Calculated properties

thermal ALD of Ru on Ru(10-15) from Ru(EtCp)(dmpd), then O2, doses: 10 Pa for 2 s then 100 Pa for 10 s, with 5 s purges, dmpd: 2,4-dimethylpentadienyl by a mean-field microkinetic model on optB88-vdW//rev-vdW-DF2 (worse than guessing on published processes) (remark: this model missed its lab check; every site acts as a step edge in the model; the precursor already loosens a ligand as it lands; the model has no sink for the precursor's carbon, so any that stays limits growth; saturation is unsure, as dense layers rebuild the surface; no growth of Ru, with solid RuO2 favoured; that may be false, as this functional puts deposition too far uphill) => net Ru growth per cycle (100 °C) 0.00 atoms/nm²